First-principles data

crystal & space group & method & bulk modulus [GPa] \\
\hline
CaMgPtGe$_{2}$ & I$\bar{4}$m2 & PET-OMat-S (machine-learned potential) & 74 \\